Simulation summary

At the one-shot HSE06 on r2SCAN+rVV10 orbitals and geometries level, a Wulff-shaped particle of rock salt (Fm-3m) ZnO (with water at a chemical potential of -1.5 eV from a free molecule's energy at 0 K, from bulk and surface energies alone) (remark: the same calculation in r2SCAN+rVV10 missed its lab check; rough under about 2 nm) shows an equivalent sphere diameter below which it is more stable than the wurtzite (P63mc) phase (at that phase's density) of 1.7 nm.